HISS+SOC gives monoclinic Ag2Ga2STe3 in C2 (under 1.5 GPa pressure) a calculated minimum direct band gap of 1.774 eV.
HSEsol gives tetragonal Cu2HgSnTe4 in I-42m (shear strain of +0.75% between the [110] and [001] directions) a calculated minimum direct band gap of 0.281 eV.